First-principles data

With PBEsol+D3(BJ), we obtain for ordered LiIn0.5Ga0.5Se2 in I-4 a volume of 23.6 Å³/atom.
With SevenNet-l3i5 (machine-learned potential), we obtain for CaCoPH in R-3m a volume of 14.9 Å³/atom.